First-principles data

Within r2SCAN+rVV10, rhombohedral AgScTe2 in R-3m is found to have a mass density of 6.39 g cm⁻³, a ΔE vs. competing phases of 63 meV atom⁻¹ and an E_coh of 3.94 eV/atom.
Within r2SCAN+rVV10, Be(N3)Cl in Pmma is found to have a magnetic moment of 0.0 Bohr magnetons per atom.